DFT results

r2SCAN on HSE06 geometries gives a complex of Sc on the Al site and an Al vacancy in AlN (charge 0, spin 3/2, about Cs symmetry, nucleus: Al with 4 N at 1.86 to 1.89 Å, 3.8 Å from the atom with the most spin, mean of 2 alike) a quadrupole coupling eQVzz/h of ²⁷Al of -3.01 MHz and a net spin on the atom (in its Voronoi cell) of -0.002 electrons.
DD-PBE0 on HSE06 geometries gives a complex of Hf on the Al site and Zr on the Al site in corundum (Al2O3) (charge +1, spin 1/2, about C3 symmetry, nucleus: Al with 6 O at 1.83 to 2.01 Å, 3.49 Å from the atom with the most spin, mean of 3 alike) a quadrupole coupling eQVzz/h of ²⁷Al of -4.06 MHz and a net spin on the atom (in its Voronoi cell) of 0.001 electrons.